{"compound": "gas-phase electron-impact dissociative ionization e + SnHI → SnI⁺ + H + 2e", "method": "ωB97M-V//ωB97X-D3(BJ)", "remark": "not checked against measurements", "thermodynamic threshold (T = 0 K) [eV]": 9.50}
{"compound": "gas-phase electron-impact dissociative ionization e + ScBr2(NH2) → ScBr(NH2)⁺ + Br + 2e", "method": "PBE0-D3(BJ)//ωB97X-D3(BJ)", "remark": "not checked against measurements", "thermodynamic threshold (T = 0 K) [eV]": 11.01}
{"compound": "gas-phase dissociative electron attachment e⁻ + Ir(C5Me5)(C2H4) → Ir(C5Me5)⁻ + C2H4", "method": "r²SCAN-D4//ωB97X-D3(BJ)", "remark": "not checked against measurements", "thermodynamic threshold (T = 0 K) [eV]": 2.08}
{"compound": "gas-phase electron-impact dissociative ionization e + CHI3 → CHI2⁺ + I + 2e", "method": "ωB97M-V//ωB97X-D3(BJ)", "thermodynamic threshold (T = 0 K) [eV]": 9.66}
{"compound": "the gas-phase dissociative ionization e⁻ + HfCl3(NEt2) → HfCl2(NEt2) + Cl⁺ + 2 e⁻", "method": "PBE0-D3(BJ)//ωB97X-D3(BJ)", "remark": "not checked against measurements", "thermodynamic threshold (T = 0 K) [eV]": 18.24}
{"compound": "gas-phase DEA reaction Hf(SiH3)Cl3 + e⁻ → Hf(SiH3)Cl2⁻ + Cl", "method": "r²SCAN-D4//ωB97X-D3(BJ)", "remark": "not checked against measurements; a ground state's spin is unsure", "thermodynamic threshold (T = 0 K) [eV]": 4.05}
{"compound": "gas-phase DEA reaction GeOF2 + e⁻ → GeF2⁻ + O", "method": "CCSD(T)//ωB97X-D3(BJ)", "remark": "not checked against measurements", "thermodynamic threshold (T = 0 K) [eV]": 2.32}
{"compound": "NCO⁻ formation from AsH2(NCO) by gas-phase DEA with loss of neutral AsH2", "method": "CCSD(T)//ωB97X-D3(BJ)", "remark": "not checked against measurements", "thermodynamic threshold (T = 0 K) [eV]": -0.41}
{"compound": "gas-phase dissociative electron attachment e⁻ + MoMeCl → MoCl + CH3⁻", "method": "CCSD(T)//ωB97X-D3(BJ)", "remark": "not checked against measurements", "thermodynamic threshold (T = 0 K) [eV]": 2.26}
{"compound": "gas-phase ion-pair process e⁻ + Nb(NH2)2 → Nb(NH2)⁺ + NH2⁻ + e⁻", "method": "PBE0-D3(BJ)//ωB97X-D3(BJ)", "remark": "not checked against measurements", "thermodynamic threshold (T = 0 K) [eV]": 9.97}
{"compound": "gas-phase dissociative electron attachment e⁻ + HNEt2 → CH3CH2NHCH2⁻ + CH3", "system": "parent molecule: diethylamine", "method": "r²SCAN-D4//ωB97X-D3(BJ)", "remark": "not checked against measurements", "thermodynamic threshold (T = 0 K) [eV]": 3.63}
{"compound": "the gas-phase dissociative ionization e⁻ + SiH2(NH2) → SiH(NH2)⁺ + H + 2 e⁻", "method": "B2GP-PLYP-D3(BJ)//ωB97X-D3(BJ)", "remark": "not checked against measurements", "thermodynamic threshold (T = 0 K) [eV]": 10.51}
{"compound": "Mo–H bond cleavage on electron attachment to gas-phase MoH giving H⁻ and neutral Mo", "method": "CCSD(T)//ωB97X-D3(BJ)", "remark": "not checked against measurements", "thermodynamic threshold (T = 0 K) [eV]": 1.60}
{"compound": "the gas-phase dissociative electron attachment e⁻ + SnCl3(OiPr) → SnCl2(OiPr) + Cl⁻", "method": "ωB97M-V//ωB97X-D3(BJ)", "remark": "not checked against measurements", "thermodynamic threshold (T = 0 K) [eV]": 0.03}
{"compound": "gas-phase dissociative ionization e⁻ + AlMe2(OiPr) → AlMe2 + OiPr⁺ (rearranged) + 2 e⁻", "method": "B2GP-PLYP-D3(BJ)//ωB97X-D3(BJ)", "remark": "not checked against measurements", "thermodynamic threshold (T = 0 K) [eV]": 10.70}
{"compound": "gas-phase dissociative ionization e⁻ + Ga(MeCp)Me → Ga(MeCp)⁺ + CH3 + 2 e⁻", "method": "PBE0-D3(BJ)//ωB97X-D3(BJ)", "remark": "not checked against measurements", "thermodynamic threshold (T = 0 K) [eV]": 8.12}
{"compound": "gas-phase dissociative ionization e⁻ + GaMe(OMe) → Ga(OMe) + CH3⁺ + 2 e⁻", "method": "r²SCAN-D4//ωB97X-D3(BJ)", "remark": "not checked against measurements", "thermodynamic threshold (T = 0 K) [eV]": 11.06}
{"compound": "gas-phase dissociative ionization e⁻ + ScCl2(OiPr) → ScCl(OiPr)⁺ + Cl + 2 e⁻", "method": "B2GP-PLYP-D3(BJ)//ωB97X-D3(BJ)", "remark": "not checked against measurements", "thermodynamic threshold (T = 0 K) [eV]": 11.50}
{"compound": "gas-phase ion-pair production with cation rearrangement (e⁻ + Si(O)HBr → Si(O)H⁺ + Br⁻ + e⁻)", "method": "B2GP-PLYP-D3(BJ)//ωB97X-D3(BJ)", "remark": "not checked against measurements", "thermodynamic threshold (T = 0 K) [eV]": 6.77}
{"compound": "gas-phase dissociative electron attachment e⁻ + SnHMe3 → SnMe3⁻ + H", "method": "ωB97M-V//ωB97X-D3(BJ)", "remark": "not checked against measurements", "thermodynamic threshold (T = 0 K) [eV]": 1.69}
{"compound": "the gas-phase dissociative electron attachment e⁻ + SiCl2(NH2)2 → SiCl(NH2)2 + Cl⁻", "method": "B2GP-PLYP-D3(BJ)//ωB97X-D3(BJ)", "remark": "not checked against measurements", "thermodynamic threshold (T = 0 K) [eV]": 1.37}
{"compound": "the gas-phase dissociative ionization e⁻ + Zr(NH2)3(NMe2) → Zr(NH2)3 + NMe2⁺ + 2 e⁻", "method": "ωB97M-V//ωB97X-D3(BJ)", "remark": "not checked against measurements; a ground state's spin is unsure; the ion is taken intact, though it has a lower isomer", "thermodynamic threshold (T = 0 K) [eV]": 12.55}
{"compound": "the gas-phase ion-pair formation e⁻ + Se(NCO)2 → Se(NCO)⁺ + NCO⁻ + e⁻", "method": "PBE0-D3(BJ)//ωB97X-D3(BJ)", "remark": "not checked against measurements", "thermodynamic threshold (T = 0 K) [eV]": 8.05}
{"compound": "the gas-phase dissociative electron attachment e⁻ + Os(OH)3 → Os(OH)2 + OH⁻", "method": "ωB97M-V//ωB97X-D3(BJ)", "remark": "not checked against measurements; includes a large, rough spin-orbit shift; a ground state's spin is unsure", "thermodynamic threshold (T = 0 K) [eV]": 1.70}
{"compound": "gas-phase dissociative ionization e⁻ + InMe(vinyl) → In(vinyl) + CH3⁺ + 2 e⁻", "method": "ωB97M-V//ωB97X-D3(BJ)", "remark": "not checked against measurements", "thermodynamic threshold (T = 0 K) [eV]": 10.83}
{"compound": "gas-phase electron-impact dissociative ionization e + CClI → CI⁺ + Cl + 2e", "method": "CCSD(T)//ωB97X-D3(BJ)", "thermodynamic threshold (T = 0 K) [eV]": 11.71}
{"compound": "gas-phase dissociative ionization e⁻ + Ta(OEt)3 → Ta(OEt)2⁺ + OEt + 2 e⁻", "method": "r²SCAN-D4//ωB97X-D3(BJ)", "remark": "not checked against measurements; a ground state's spin is unsure; a structure keeps a stray imaginary mode", "thermodynamic threshold (T = 0 K) [eV]": 10.95}
{"compound": "the gas-phase dissociative ionization e⁻ + SiCl3(NSi2H6) → SiCl2(NSi2H6) + Cl⁺ + 2 e⁻", "method": "CCSD(T)//ωB97X-D3(BJ)", "remark": "not checked against measurements", "thermodynamic threshold (T = 0 K) [eV]": 17.68}
{"compound": "gas-phase EI fragmentation pathway AsO(OH) + e⁻ → As(OH) + O⁺ + 2e⁻", "method": "ωB97M-V//ωB97X-D3(BJ)", "remark": "not checked against measurements", "thermodynamic threshold (T = 0 K) [eV]": 19.35}
{"compound": "gas-phase DEA reaction Mo(SiH3)F5 + e⁻ → Mo(SiH3)F4 + F⁻", "method": "B2GP-PLYP-D3(BJ)//ωB97X-D3(BJ)", "remark": "not checked against measurements", "thermodynamic threshold (T = 0 K) [eV]": 0.15}
{"compound": "gas-phase dissociative ionization e⁻ + Si(tBu)Cl3 → SiCl3 + tBu⁺ + 2 e⁻", "method": "ωB97M-V//ωB97X-D3(BJ)", "remark": "not checked against measurements", "thermodynamic threshold (T = 0 K) [eV]": 10.34}
{"compound": "the gas-phase dissociative ionization e⁻ + PH → P⁺ + H + 2 e⁻", "method": "PBE0-D3(BJ)//ωB97X-D3(BJ)", "remark": "not checked against measurements", "thermodynamic threshold (T = 0 K) [eV]": 13.57}